Calculated properties

reaction Mo(PhMe)2(g) + 22 (CH3)2NNH2(g) → Mo(s) + 22 HN(CH3)2(g) + 14 HCN(g) + 8 NH3(g) | CCSD(T) with measured sublimation enthalpies | Δ_rH(298 K): -10.29 eV
the reaction Rh(C2H4)2Cp(g) + SiHCl3(g) + 3/2 H2(g) → RhSi(s) + CpH(g) + 2 C2H4(g) + 3 HCl(g) | ωB97M(2) with measured sublimation enthalpies and rev-vdW-DF2's formation energy of the solid (remark: the same calculation in ωB97M-V missed its lab check) | Δ_rH(298 K): 1.06 eV
reaction between 1 mol of RhCl(CO)2 gas and 1/6 mol of Al(CH3)3 gas giving 1 mol of solid Rh, 1/6 mol of AlCl3 gas, 1/2 mol of CH3Cl gas and 2 mol of CO gas | CCSD(T) with measured sublimation enthalpies | Δ_rH(298 K): -0.81 eV
reaction Co(EtCp)2(g) + 2 SiH2I2(g) → CoSi2(s) + 2 cyclo[C(CHCH3)CHCHCHCH](g) + H2(g) + 4 HI(g) | ωB97M-V with measured sublimation enthalpies and rev-vdW-DF2's formation energy of the solid (remark: this method missed its lab check) | Δ_rH(298 K): 2.44 eV
reaction Ti(C6H6)2(g) + 3/2 [AlI3]2(g) + 9/2 H2(g) → Al3Ti(s) + 2 C6H6(g) + 9 HI(g) | CCSD(T) with measured sublimation enthalpies and rev-vdW-DF2's formation energy of the solid | Δ_rH(298 K): 8.71 eV
reaction Ni(iPr-amd)2(g) + 2/3 Si3H8(g) → NiSi2(s) + 2 CH3CH(CH3)NC(CH3)NC(CH3)CH3(g) + 11/3 H2(g), iPr-amd: N,N'-diisopropylacetamidinate | ωB97M-V with measured sublimation enthalpies and rev-vdW-DF2's formation energy of the solid (remark: this method missed its lab check) | Δ_rH(298 K): -0.98 eV
reaction Ru(cymene)(tmm)(g) + 38 O3(g) → Ru(s) + 14 CO2(g) + 38 O2(g) + 10 H2O(g), cymene: p-cymene, tmm: trimethylenemethane | CCSD(T) with measured sublimation enthalpies | Δ_rH(298 K): -140.69 eV
reaction Ti(C6H6)2(g) + Si2Cl6(g) + 3 H2(g) → TiSi2(s) + 2 C6H6(g) + 6 HCl(g) | ωB97M(2) with measured sublimation enthalpies and rev-vdW-DF2's formation energy of the solid (remark: the same calculation in ωB97M-V missed its lab check) | Δ_rH(298 K): 2.48 eV
reaction 3 Ir(CH2CHCH2)3(g) + SiH2Cl2(g) → Ir3Si(s) + 9/2 CH3CHCH2(g) + 9/2 CH2CCH2(g) + 2 HCl(g) | CCSD(T) with measured sublimation enthalpies and rev-vdW-DF2's formation energy of the solid | Δ_rH(298 K): 2.50 eV
overall reaction CoH(PF3)4 (g) + AlH(CH3)2 (g) → CoAl (s) + 4PF3 (g) + 2CH4 (g) | ωB97M-V with measured sublimation enthalpies and rev-vdW-DF2's formation energy of the solid (remark: this method missed its lab check) | Δ_rH(298 K): -1.92 eV
the reaction NbBr5(g) + 2 SiHCl3(g) + 9/2 H2(g) → NbSi2(s) + 5 HBr(g) + 6 HCl(g) | ωB97M-V with measured sublimation enthalpies and rev-vdW-DF2's formation energy of the solid (remark: this method missed its lab check) | Δ_rH(298 K): 5.05 eV
net deposition reaction 2RuCl4(g) + 14SiH2I2(g) = Ru2Si3(s) + 7SiI4(g) + 4SiCl2(g) + 14H2(g) | CCSD(T) with measured sublimation enthalpies and rev-vdW-DF2's formation energy of the solid | Δ_rH(298 K): -9.63 eV
the reaction Ni(PF3)4(g) + Al(C2H5)3(g) → NiAl(s) + 4 PF3(g) + 3 C2H4(g) + 3/2 H2(g) | ωB97M-V with measured sublimation enthalpies and rev-vdW-DF2's formation energy of the solid (remark: this method missed its lab check) | Δ_rH(298 K): 2.24 eV
reaction 2 Ni(tmeda)Cl2(g) + 8/7 SiH3CH3(g) → Ni2Si(s) + 2 tmeda(g) + 1/7 SiCl4(g) + 8/7 CH3(g) + 24/7 HCl(g), tmeda: tetramethylethylenediamine | ωB97M(2) with measured sublimation enthalpies and rev-vdW-DF2's formation energy of the solid (remark: the same calculation in ωB97M-V missed its lab check) | Δ_rH(298 K): 3.09 eV
the reaction 3/2 [RhCl(CO)2]2(g) + 11/2 SiH3N(CH3)2(g) → Rh3Si4(s) + 11/2 CH3NCH2(g) + 3/2 SiCl2(g) + 6 CO(g) + 11 H2(g) | CCSD(T) with measured sublimation enthalpies and rev-vdW-DF2's formation energy of the solid | Δ_rH(298 K): 4.08 eV
the reaction W(C6H6)2(g) + 5 SiH2Cl2(g) → WSi2(s) + 3 SiCl2(g) + 6 C2H2(g) + 3 H2(g) + 4 HCl(g) | ωB97M-V with measured sublimation enthalpies and rev-vdW-DF2's formation energy of the solid (remark: this method missed its lab check) | Δ_rH(298 K): 16.47 eV
reaction IrCl(CO)3(g) + 1/2 SiH4(g) → Ir(s) + 1/2 SiCl2(g) + 3 CO(g) + H2(g) | ωB97M-V with measured sublimation enthalpies (remark: this method missed its lab check) | Δ_rH(298 K): 0.97 eV
overall reaction MoO2Br2 (g) + 5SiH4 (g) → MoSi2 (s) + SiBr2 (g) + 2SiO (g) + 10H2 (g) | CCSD(T) with measured sublimation enthalpies and rev-vdW-DF2's formation energy of the solid | Δ_rH(298 K): -0.01 eV
reaction Co(acac)3(g) + SiCl4(g) + 7/2 H2(g) → CoSi(s) + 6 C2H4(g) + 3 CO2(g) + 4 HCl(g), acac: acetylacetonate | ωB97M-V with measured sublimation enthalpies and rev-vdW-DF2's formation energy of the solid (remark: this method missed its lab check) | Δ_rH(298 K): 4.88 eV
reaction TaCp(CO)4(g) + 3 Al(CH3)3(g) + 28/11 H2(g) → Al3Ta(s) + CpH(g) + 27/22 C2H4(g) + 4 CO(g) + 72/11 CH4(g) | CCSD(T) with measured sublimation enthalpies and rev-vdW-DF2's formation energy of the solid | Δ_rH(298 K): -1.54 eV
the reaction 6 Al(CH3CH(CH2)CH3)3(g) + Ru(CO)5(g) → RuAl6(s) + 9 CH3CH(CH3)CH3(g) + 9 CH3C(CH2)CH3(g) + 5 CO(g) | CCSD(T) with measured sublimation enthalpies and rev-vdW-DF2's formation energy of the solid | Δ_rH(298 K): -0.24 eV
reaction [Al(N(CH3)2)3]2(g) + Ti(N(CH3)2)2Cl2(g) → TiAl(s) + Al(N(CH3)2)Cl2(g) + 1/2 HN(CH3)2(g) + 13/2 CH3NCH2(g) + 3 H2(g) | ωB97M(2) with measured sublimation enthalpies and rev-vdW-DF2's formation energy of the solid (remark: the same calculation in ωB97M-V missed its lab check) | Δ_rH(298 K): 10.93 eV
reaction Cu(hfac)(vtms)(g) + 3 Al(C2H5)3(g) → CuAl2(s) + Al(C2H5)2(hfac)(g) + vtms(g) + 7 C2H4(g) + 7/2 H2(g), hfac: hexafluoroacetylacetonate, vtms: vinyltrimethylsilane, SiC5H12 | ωB97M(2) with measured sublimation enthalpies and rev-vdW-DF2's formation energy of the solid (remark: the same calculation in ωB97M-V missed its lab check) | Δ_rH(298 K): 3.63 eV